Q: What does DFT (r2SCAN) give for monoclinic SiC (silicon carbide) (C2)?
A: The E_form is 0.5 eV/atom.
In the lab, SiC (cubic, beta, F-43m) shows a formation enthalpy of -65.3 kJ/mol (298.15 K).

Q: What does DFT (PBE) give for triclinic Al4AsPSb2 (P1)?
A: The average electron effective mass is 0.19 m_e.

Task: estimate the LAK result for tetragonal SnTiBa2O6 (P4/mmm).
Answer: calculated band-gap energy 2.9 eV

Task: estimate the DFT (PBEsol) result for monoclinic Ga5InN4As2 (Cm).
Answer: calculated band-gap energy 0.0 eV